formula, space group, case, functional, result
CdPd12Zr3, P4/mmm, -, r²SCAN, density 10.80 g/cm3; formation energy with respect to competing phases -5 meV atom⁻¹; atomization energy per atom 4.95 eV atom⁻¹; electronic DOS g(E_F) 0.22 per eV per atom
BiPd3, Pmma, H interstitial defect (H_i), r²SCAN, E_bind (single H interstitial) -0.16 eV; excess volume of the cell with one added H atom over the pristine cell 4.9 Å³; ΔM_tot of the cell on adding one H atom 0.00 μB
ordered MgSnAs0.5P1.5, C2, -, r²SCAN, density 3.68 g/cm3; formation energy with respect to competing phases 2 meV atom⁻¹; atomization energy per atom 3.28 eV atom⁻¹
CaB2C6, P6/mmm, -, HSE06, computed energy gap 0.00 eV